First-principles data

We ran GGA-PBEsol on Ge2ZnS2Te [P3m1] (remark: doubtful: the cell is unstable against strain in DFT) and found that its C11 is 80.44 GPa, its C12 is 43.54 GPa, its C13 is 14.85 GPa, its C33 is 28.99 GPa and its C44 is -19.54 GPa.